First-principles data

According to r2SCAN+rVV10, Hf₀.₅Zr₀.₅O₂ with the monoclinic P21/c structure and 12.5% cationic substitution by Te (cell and ions relaxed to zero stress, single Hf₁₄Zr₁₄Te₄O₆₄ SQS cell) has a mean BEC of Te of 5.54 e, a mean BEC of Hf of 5.23 e, a mean BEC of Zr of 5.34 e and a mean BEC of O of -2.66 e.
According to r2SCAN+rVV10, tetragonal (P42/nmc) ZrO2 with Te on 3.12% of the cation sites (stress-free, one quasi-random Zr31TeO64 cell) has a mean BEC of Te of 5.65 e, a mean BEC of Zr of 5.46 e and a mean BEC of O of -2.74 e.